With CHGNet 0.3.0 (machine-learned potential), we obtain for ordered Sn<sub>0.25</sub>Si<sub>0.75</sub> (Imm2) (-0.8% uniaxial strain along [001]) an average volume per atom of 23.8 Å³ per atom.
Calculations on ordered Mg<sub>0.75</sub>Zn<sub>0.25</sub>Se (Cmmm) with vdW-DF3-opt2 yield an average volume per atom of 20.1 Å³ per atom.
Calculations on intermetallic Cs<sub>2</sub>K<sub>2</sub>Cu<sub>3</sub>Ag (Pmm2) with r2SCAN yield an average volume per atom of 37.1 Å³ per atom.
Calculations on the indium aluminum nitride InAl<sub>2</sub>N<sub>3</sub> (P3m1) (+1.5% uniaxial strain along [0001]) with PBEsol+D3(BJ) yield an average volume per atom of 12.1 Å³ per atom.